- hexagonal cesium niobium iodide (CsNbI3) (P6_3/mmc, no. 194): r2SCAN+rVV10 net magnetization 0.00 μB/atom
- tetragonal titanium tantalum nitride (Ti3Ta2N6) (I-4m2, no. 119): r2SCAN net magnetization 0.00 μB/atom
- monoclinic Cd2P6O17 (P2_1/c, no. 14): r2SCAN+rVV10 net magnetization 0.00 μB/atom
- spinel mercury chromium sulfide: r2SCAN+rVV10 net magnetization 0.86 μB/atom [measured: saturation moment per atom = 0.757 μB (spinel, 4 K)]
- tetragonal Cr3GeN (P-42_1m, no. 113): PBEsol (remark: the magnetic order is undecided) net magnetization 0.10 μB/atom
- tetragonal thulium silver telluride (TmAgTe2) (I4_1/amd, no. 141): r2SCAN+rVV10 (remark: 4f moments left out) net magnetization 0.00 μB/atom
- hexagonal YZnPSe (P6_3mc, no. 186): r2SCAN+rVV10 net magnetization 0.00 μB/atom
- orthorhombic rubidium nickel oxide (RbNiO2) (Pmmn, no. 59): r2SCAN+rVV10 (remark: the magnetic order is undecided) net magnetization 0.00 μB/atom
- orthorhombic BaAuTeF (Cmce, no. 64): r2SCAN+rVV10 net magnetization 0.00 μB/atom
- Ca2TiTcO6 (P21/c): r2SCAN+U net magnetization 0.00 μB/atom
- tetragonal Sc-Zr-Ga compound ScZrGa2 (I4_1md, no. 109): PBE net magnetization 0.00 μB/atom
- cubic manganese nickel silicide (Mn14Ni8Si7) (Fm-3m, no. 225): r2SCAN+rVV10 (remark: the magnetic order is undecided) net magnetization 1.72 μB/atom
- tetragonal Ag5AsO4 (I-4, no. 82): r2SCAN net magnetization 0.00 μB/atom
- hexagonal rubidium lutetium selenide (RbLuSe2) (P6_3/mmc, no. 194): r2SCAN+rVV10 net magnetization 0.00 μB/atom
- cubic chromium iron arsenide (CrFeAs) (F-43m, no. 216): r2SCAN net magnetization 0.34 μB/atom
- ThC7 (C2/m): r2SCAN net magnetization 0.00 μB/atom
- cubic Y-Co compound Y3Co8 (Im-3m, no. 229): r2SCAN net magnetization 1.08 μB/atom
- orthorhombic Ta-Ni-Pt compound TaNiPt (Pmma, no. 51): r2SCAN net magnetization 0.00 μB/atom
- BeHF (Pna21): r2SCANh net magnetization 0.00 μB/atom
- rhombohedral AlSiSe (R-3m, no. 166): r2SCAN+rVV10 net magnetization 0.00 μB/atom
- orthorhombic Na-Mn-Bi compound Na2MnBi2 (Ibam, no. 72): r2SCAN net magnetization 0.60 μB/atom
- monoclinic sodium nickel oxide (NaNiO3) (P2/m, no. 10): r2SCAN+U net magnetization 0.22 μB/atom
- TiW2MoC4 (P63/mmc): r2SCAN net magnetization 0.00 μB/atom
- trigonal calcium hydroxide (P-3m1, no. 164): HSE06 net magnetization 0.00 μB/atom
- trigonal MgAsBr2 (P-3m1, no. 164): r2SCAN+rVV10 net magnetization 0.00 μB/atom
- tetragonal yttrium platinum arsenide (Y8Pt7As5) (P4/mmm, no. 123): r2SCAN net magnetization 0.00 μB/atom
- orthorhombic silver iron selenide (AgFeSe2) (Pna2_1, no. 33): r2SCAN+rVV10 net magnetization 0.00 μB/atom
- tetragonal potassium zinc antimonide (KZnSb) (P4/nmm, no. 129): PBE net magnetization 0.00 μB/atom
- orthorhombic VFeBC (Cmcm, no. 63): r2SCAN net magnetization 0.37 μB/atom
- tetragonal strontium iron tantalum oxide (Sr2FeTaO6) (I4/m, no. 87): r2SCAN+U net magnetization 0.00 μB/atom
- β-HfB2O5: PBE0 net magnetization 0.00 μB/atom
- tetragonal RaBa2(O2)3 (I4/mmm, no. 139): r2SCAN net magnetization 0.00 μB/atom